First-principles data

CHGNet 0.3.0 (machine-learned potential) predicts that InVO$_3$ [R3c, no. 161] has an elastic constant C11 of 136.9 GPa, an elastic constant C12 of 234.2 GPa, an elastic constant C13 of 117.0 GPa, an elastic constant C33 of 157.7 GPa and an elastic constant C44 of -21.78 GPa.
PET-OMAD-S (machine-learned potential) gives RuCdPAs [R3m, no. 160] an elastic constant C11 of 112.6 GPa, an elastic constant C12 of 128.2 GPa, an elastic constant C13 of 58.51 GPa, an elastic constant C33 of 90.76 GPa and an elastic constant C44 of -31.06 GPa.
MACE-MPA-0 (machine-learned potential) predicts that CoAuSe$_2$ [R3m, no. 160] has an elastic constant C11 of 72.81 GPa, an elastic constant C12 of 53.31 GPa, an elastic constant C13 of 54.04 GPa, an elastic constant C33 of 89.61 GPa and an elastic constant C44 of -3.32 GPa.
MACE-MPA-0 (machine-learned potential) gives Ag$_3$InO$_2$ [R$\bar{3}$m, no. 166] an elastic constant C11 of 30.43 GPa, an elastic constant C12 of 27.25 GPa, an elastic constant C13 of 36.11 GPa, an elastic constant C33 of 65.25 GPa and an elastic constant C44 of -0.68 GPa.
vdW-DF-C09 predicts that InBN$_2$ [P$\bar{6}$m2, no. 187] (remark: doubtful: it relaxed to a cell whose proportions differ from the given one's by over 8%) has an elastic constant C11 of -1143 GPa, an elastic constant C12 of 1706 GPa, an elastic constant C13 of 93.63 GPa, an elastic constant C33 of 65.75 GPa and an elastic constant C44 of 53.80 GPa.
SevenNet-0 (machine-learned potential) gives Li$_2$F [P$\bar{3}$m1, no. 164] (in the Ag$_2$F lattice) an elastic constant C11 of 29.64 GPa, an elastic constant C12 of 10.53 GPa, an elastic constant C13 of 2.95 GPa, an elastic constant C33 of -8.22 GPa and an elastic constant C44 of 2.32 GPa.
PET-OMat-S (machine-learned potential) predicts that ZnPbS$_2$ [P3m1, no. 156] has an elastic constant C11 of 65.88 GPa, an elastic constant C12 of 26.88 GPa, an elastic constant C13 of 19.20 GPa, an elastic constant C33 of 46.48 GPa and an elastic constant C44 of -12.89 GPa.
SevenNet-l3i5 (machine-learned potential) gives LiFe2Tl [P63/mmc] an elastic constant C11 of -128.5 GPa, an elastic constant C12 of 294.7 GPa, an elastic constant C13 of 69.01 GPa, an elastic constant C33 of 226.1 GPa and an elastic constant C44 of 14.32 GPa.
SevenNet-l3i5+D3(BJ) (machine-learned potential) predicts that LaH$_2$F [P6/mmm, no. 191] has an elastic constant C11 of 135.9 GPa, an elastic constant C12 of 63.38 GPa, an elastic constant C13 of 34.69 GPa, an elastic constant C33 of 288.5 GPa and an elastic constant C44 of -0.01 GPa.
PET-OMAD-S (machine-learned potential) predicts that Ge$_3$Hf$_3$N$_8$ [R3, no. 146] has an elastic constant C11 of 195.1 GPa, an elastic constant C12 of 105.8 GPa, an elastic constant C13 of 120.4 GPa, an elastic constant C33 of 278.4 GPa and an elastic constant C44 of 38.24 GPa.
GGA-PBEsol gives MnAl [Pm$\bar{3}$m, no. 221] (remark: doubtful: the cell is unstable against strain in DFT) an elastic constant C11 of 149.1 GPa, an elastic constant C12 of 174.2 GPa and an elastic constant C44 of 109.2 GPa.
rigid-ion Morse (force field) predicts that ordered Sn$_{0.5}$Si$_{0.5}$O$_2$ [I$\bar{4}$, no. 82] (in the GeSiO$_4$ lattice) has an elastic constant C11 of 31.24 GPa, an elastic constant C12 of -12.43 GPa, an elastic constant C13 of 7.24 GPa, an elastic constant C33 of 14.82 GPa and an elastic constant C44 of -7.56 GPa.
PET-OMAD-S (machine-learned potential) predicts that Au5Sb [R32] has an elastic constant C11 of 47.10 GPa, an elastic constant C12 of 216.6 GPa, an elastic constant C13 of 124.3 GPa, an elastic constant C33 of 157.8 GPa and an elastic constant C44 of 11.71 GPa.
ADP (force field) predicts that fcc Nb (remark: doubtful: the cell is unstable against strain in DFT) has an elastic constant C11 of 192.3 GPa, an elastic constant C12 of 256.5 GPa and an elastic constant C44 of 69.53 GPa.
MACE-MPA-0 (machine-learned potential) predicts that TiAu [Pm-3m] (on the lattice of TiFe) has an elastic constant C11 of 433.8 GPa, an elastic constant C12 of 476.9 GPa and an elastic constant C44 of 209.5 GPa.
SevenNet-l3i5+D3(BJ) (machine-learned potential) predicts that HgBa$_2$B$_2$O$_6$ [R$\bar{3}$m, no. 166] has an elastic constant C11 of 157.6 GPa, an elastic constant C12 of 115.9 GPa, an elastic constant C13 of 54.52 GPa, an elastic constant C33 of 87.72 GPa and an elastic constant C44 of -4.70 GPa.
EAM (force field) predicts that PtCuTi [F-43m] (remark: doubtful: the cell is unstable against strain in DFT) has an elastic constant C11 of 153.5 GPa, an elastic constant C12 of 115.1 GPa and an elastic constant C44 of -10.94 GPa.
GGA-PBEsol predicts that L12 MnPd3 [Pm-3m] has an elastic constant C11 of 233.0 GPa, an elastic constant C12 of 159.4 GPa, an elastic constant C44 of 101.7 GPa, a Poisson's ratio (Hill average) of 0.336, a longitudinal speed of sound in a polycrystal of 5.023 km/s and a transverse speed of sound in a polycrystal of 2.495 km/s.
rev-vdW-DF2 gives MgGeO$_2$ [P4mm, no. 99] (remark: doubtful: the cell is unstable against strain in DFT) an elastic constant C11 of 68.53 GPa, an elastic constant C12 of 82.34 GPa, an elastic constant C13 of 4.33 GPa, an elastic constant C33 of 14.31 GPa and an elastic constant C44 of -10.07 GPa.
PET-OMat-S (machine-learned potential) gives Heusler Ni$_2$MnSi an elastic constant C11 of 191.3 GPa, an elastic constant C12 of 194.8 GPa and an elastic constant C44 of 91.63 GPa.
rev-vdW-DF2 predicts that SnPbCO [P3m1, no. 156] (remark: doubtful: the cell is unstable against strain in DFT) has an elastic constant C11 of 136.9 GPa, an elastic constant C12 of 50.96 GPa, an elastic constant C13 of 46.65 GPa, an elastic constant C33 of 90.43 GPa and an elastic constant C44 of -48.95 GPa.
GGA-PBE predicts that AlNbO4 [P-4m2] (remark: doubtful: the cell is unstable against strain in DFT) has an elastic constant C11 of 356.3 GPa, an elastic constant C12 of 254.1 GPa, an elastic constant C13 of 63.19 GPa, an elastic constant C33 of 247.0 GPa and an elastic constant C44 of -414.5 GPa.
GGA-PBEsol gives Cu$_2$S [Pn$\bar{3}$m, no. 224] an elastic constant C11 of 75.98 GPa, an elastic constant C12 of 74.62 GPa and an elastic constant C44 of -0.31 GPa.
PET-MAD-S 1.6 (machine-learned potential) predicts that CuLi$_2$P [Fm$\bar{3}$m, no. 225] (remark: doubtful: the cell is unstable against strain in DFT) has an elastic constant C11 of 27.08 GPa, an elastic constant C12 of 71.76 GPa and an elastic constant C44 of 78.02 GPa.